niobium hydride (NbH) (I4/mmm), (001) plane strained biaxially by +1.5% / PBEsol / volume 10.0 Å³ per atom
LiScMn2O4 (P4/mmm) / PBE (remark: not the ground state) / formation energy -2.01 eV per atom
ZnSnO3 (C2/m), at 3 GPa / PBE (remark: doubtful: the differences between the cells may be largely numerical noise or rounding) / hole mass (harmonic mean over directions) 2.977 m_e
ordered CaCl1.5Br0.5 (P-6m2) / PBE / calculated smallest direct gap 4.000 eV
Mn3ZnN (Pm-3m) / PBEsol / magnetic moment 0.76 μB per atom
Bi2FeAlO6 (R3), +1.2% uniaxial strain along [1-100] / HSE06 (remark: not the ground state; doubtful: the step to a band edge, which was taken from another method's bands, may not hold here) / calculated band gap 3.11 eV
AlGaNAs (Pmm2), with the lattice vectors of GaAlNP / BLYP / density of states within about 0.2 eV of the Fermi level 0.120 states/eV per atom
Ga2STe2, sheet, with the lattice vectors of Sb2STe2 / PBE (remark: doubtful) / work function 6.01 eV